Within r2SCAN+rVV10, an isolated Mn adatom on Ru(0001) under 1.5% biaxial compressive strain is found to have a nearest-neighbor Ru distance at the saddle point of the minimum-barrier hop of 2.48 Å, an adatom height at the transition state of the easiest hop, relative to the clean surface's outermost atom of 2.06 Å, a QTAIM (Bader) charge at the saddle point of the lowest-barrier hop of 0.62 e and an unsigned Hirshfeld spin moment of the adatom in the transition state for the easiest hop of 4.54 Bohr magnetons.
Within GGA-PBEsol, an isolated W adatom on 2 ML of pseudomorphic Ru on Cu(111) (remark: probably depends on the cell's size; the added element's arrangement is assumed) is found to have a nearest-neighbor Ru distance at the saddle point of the minimum-barrier hop of 2.39 Å, an adatom height at the transition state of the easiest hop, relative to the clean surface's outermost atom of 1.87 Å, a QTAIM (Bader) charge at the saddle point of the lowest-barrier hop of 0.51 e and an unsigned Hirshfeld spin moment of the adatom in the transition state for the easiest hop of 0.00 Bohr magnetons.